[ωB97X-D3(BJ)] the gas-phase ligand exchange Hf(N(CH3)2)4 + SiH2Cl2 → Hf(N(CH3)2)3Cl + SiH2ClN(CH3)2: molar entropy of the transition structure for elementary step 2 of 2 on the singlet PES relative to the separated reactants (298 K, 1 bar) = -219.9 J/(mol K), ZPE(TS) − ΣZPE(separated reactants) for step 2 of 2 on the singlet path = 13.1 kJ mol⁻¹
[ωB97X-D3(BJ)] gas-phase ligand exchange between WH(O)₂Cl and AlH₃ to form WH₂(O)₂ and AlH₂Cl: molar entropy of the transition structure for elementary step 2 of 2 on the singlet PES relative to the separated reactants (298 K, 1 bar) = -150.5 J/(mol K), ZPE(TS) − ΣZPE(separated reactants) for step 2 of 2 on the singlet path = 12.8 kJ mol⁻¹
[ωB97X-D3(BJ) (ωB97X-V for some structures)] the gas-phase ligand exchange W(CH3)6 + AlH3 → WH(CH3)5 + AlH2(CH3): molar entropy of the transition structure for elementary step 1 of 2 on the singlet PES relative to the separated reactants (298 K, 1 bar) = -148.5 J/(mol K), ZPE(TS) − ΣZPE(separated reactants) for step 1 of 2 on the singlet path = 5.3 kJ mol⁻¹
[ωB97X-D3(BJ)] the gas-phase addition MoO2(acac)2 + BCl3 → MoO(BCl2O)(acac)2Cl, acac: acetylacetonate: molar entropy of the transition structure for elementary step 1 of 2 on the singlet PES relative to the separated reactants (298 K, 1 bar) = -192.8 J/(mol K), ZPE(TS) − ΣZPE(separated reactants) for step 1 of 2 on the singlet path = 3.8 kJ mol⁻¹